compound, symmetry, method, result
tetragonal Sc2Pd9In, "P4/mmm, no. 123", r²SCAN, volume 16 Å³/atom
rhombohedral TlTmS2, "R-3m, no. 166", r2SCAN+rVV10, mean Bader charge (Tl) 0.62 e; mean Bader charge (Tm) 1.97 e; mean Bader charge (S) -1.29 e
monoclinic C7H8O2S2, "P21/c, no. 14", r2SCAN+rVV10 shifted to the HSE06 gap, onset of direct absorption at 1 per μm 3.63 eV; calculated onset above band gap 0.10 eV; onset of direct absorption at 10 per μm 3.77 eV; direct absorption at 589 nm 0.00 per μm; efficiency of an ideal solar cell 0.5 μm thick by direct absorption 0.8 %
orthorhombic Zr5Ge2Bi2, "Cmce, no. 64", r²SCAN, states at Fermi level with spin-orbit coupling 0.62 per eV per atom